DFT results

Calculations on Br3 Cl1 Na2 Pd1 (No. 38) with PBEsol yield a formation energy of -1.17 eV per atom. Calculations on Ti5CrSe6 (P-31m) with PBEsol yield a density of 6.417 g/cm³, a mean distance to the nearest neighbour of 2.561 Å, a lattice constant a of 5.871 Å, a lattice constant c of 6.634 Å, a mean distance from Ti to its 6 nearest neighbours of 2.567 Å and a mean distance from Cr to its 6 nearest neighbours of 2.557 Å. With LDA, we obtain for As1 In4 N3 (No. 156) a volume of 17.4 Å³ per atom. Calculations on WTaNbAl9 (Fmm2) with MACE-MPA-0 (machine-learned potential) yield a lowest optical phonon at the zone centre (negative if imaginary) of 72.17 cm⁻¹. With r2SCAN+D3(BJ)-ATM, we obtain for Si3Ge3N8 (R-3m) a volume of 9.0 Å³ per atom. With r2SCAN, we obtain for ordered Hf$_{0.5}$Zr$_{2.5}$Rh$_2$Cu (No. 107) (under biaxial strain of +4.5% in the (110) plane) a strain normal to the (110) plane of -6.577 %. With LDA, we obtain for zinc blende BeSe (No. 216) (under biaxial strain of +3% in the (001) plane) an energy relative to the unstrained cell of 12.40 meV/atom and a mean in-plane stress, positive in tension of 3.970 GPa. With HISS, we obtain for Nb5Ta2 (R-3m) a density of states within about 0.2 eV of the Fermi level of 1.083 states/eV per atom. Calculations on NiCu2 (P-3m1) with HSEsol yield a density of states within about 0.2 eV of the Fermi level of 0.403 states/eV per atom and a mean Fermi velocity of 7.006 10⁵ m/s. With r2SCAN+SOC, we obtain for Ta3Tl (P4/mmm) a calculated band gap of 0.00 eV. Calculations on Al2 Ca3 Se6 (No. 146) with optPBE-vdW yield an electron effective mass of 0.28 electron masses. Calculations on Al2 La6 O1 (No. 225) with SevenNet-0 (machine-learned potential) yield a formation energy of -0.78 eV per atom.